Calculated properties

We ran PBEsol+DMFT on a two-dimensional structure of VZrSe4 [P2/m, No. 10] (2-layer-thick film) and found that its long-time d-shell moment in the paramagnet (maximum over sites) is 1.144 μB, its highest instantaneous on-site magnetic moment of the d electrons is 2.042 μB and its mass enhancement factor is 1.987.

We ran PBEsol+DMFT on TaW3Mo2 [P4/mmm] and found that its long-time d-shell moment in the paramagnet (maximum over sites) is 0.025 μB, its highest instantaneous on-site magnetic moment of the d electrons is 1.717 μB and its mass enhancement factor is 1.039.

We ran PBEsol+DMFT on PbTl2CuN6O12 [Fmmm, No. 69] and found that its long-time d-shell moment in the paramagnet (maximum over sites) is 0.761 μB and its highest instantaneous on-site magnetic moment of the d electrons is 0.907 μB.

When a Sn substitutional (SnNi) in fcc Ni (on 1 of 27 sublattice sites) is calculated with PBEsol+DMFT, the long-time d-shell moment in the paramagnet (maximum over sites) is 0.331 μB and the highest instantaneous on-site magnetic moment of the d electrons is 1.046 μB.

We ran PBEsol+DMFT on Ti2C [Fd-3m] and found that its long-time d-shell moment in the paramagnet (maximum over sites) is 0.043 μB and its highest instantaneous on-site magnetic moment of the d electrons is 1.566 μB.

We ran PBEsol+DMFT on a neutral Fe vacancy (site 3 of 3) in Li4NbFe3O12 [P2] (40-atom cell) (remark: not the ground state) and found that its long-time d-shell moment in the paramagnet (maximum over sites) is 2.772 μB and its highest instantaneous on-site magnetic moment of the d electrons is 3.057 μB.

When a two-dimensional structure of V2PtTe6 [C2/m, No. 12] (1 monolayer) is calculated with PBEsol+DMFT, the long-time d-shell moment in the paramagnet (maximum over sites) is 1.326 μB, the highest instantaneous on-site magnetic moment of the d electrons is 2.241 μB and the mass enhancement factor is 2.633.

We ran PBEsol+DMFT on a neutral Sb-on-vanadium antisite defect (Sb_V) in VNbGe2Sb2 [P4mm, No. 99] (24-atom supercell) and found that its long-time d-shell moment in the paramagnet (maximum over sites) is 0.396 μB and its highest instantaneous on-site magnetic moment of the d electrons is 1.953 μB.